Mg3CrH8 in #19 by HSE06 hybrid DFT → computed smallest direct gap 3.32 eV, computed SOC-corrected band gap 3.28 eV
CsRbGd2O4 in #187 by HSE06 hybrid DFT → computed smallest direct gap 4.49 eV
PbPtBr6 in #15 by r²SCAN+rVV10 → computed smallest direct gap 1.79 eV, computed SOC-corrected band gap 1.61 eV
TiVO4 in #14 by HSE06 hybrid DFT → computed smallest direct gap 2.39 eV
BaAl2P2 in #11 by HSE06 hybrid DFT → computed smallest direct gap 0.78 eV, computed SOC-corrected band gap 0.55 eV
Ba2PuPoO6 in C2/m by HSE06 hybrid DFT → computed smallest direct gap 3.20 eV
Y(SH)3 in #176 by HSE06 hybrid DFT → computed smallest direct gap 3.22 eV, computed SOC-corrected band gap 3.22 eV
K4Au6S5 in #190 by r²SCAN+rVV10 → computed smallest direct gap 1.71 eV, computed SOC-corrected band gap 1.60 eV
C10H6B2N4F4 in #12 by HSE06 hybrid DFT → computed smallest direct gap 4.89 eV, computed SOC-corrected band gap 4.84 eV
GaAlSb2 in #160 by HSE06 hybrid DFT → computed smallest direct gap 1.05 eV, computed SOC-corrected band gap 0.82 eV, computed min. direct gap (incl. SOC) 0.82 eV
NaMoO2(PO4) in #14 by HSE06 hybrid DFT → computed smallest direct gap 4.24 eV, computed SOC-corrected band gap 4.17 eV
Rb3KAu2As2 in #6 by HSE06 hybrid DFT → computed smallest direct gap 1.55 eV, computed SOC-corrected band gap 1.47 eV, computed min. direct gap (incl. SOC) 1.47 eV
beta-iron disilicide by GW (G0W0 from r²SCAN) → computed smallest direct gap 1.20 eV, quasi-particle pole strength at the valence band top 0.72, quasiparticle renormalization factor Z at the CBM 0.70 [expt.: smallest direct gap 0.87 eV (β, 77 K, optical measurements)]
BaBeCl4 in #11 by HSE06 hybrid DFT → computed smallest direct gap 7.41 eV, computed SOC-corrected band gap 7.25 eV
AgCu3O4 in #84 by HSE06 hybrid DFT → computed smallest direct gap 1.70 eV
Nd2MgFeO6 in P21/c by r²SCAN+U (remark: 4f levels left out) → computed smallest direct gap 0.90 eV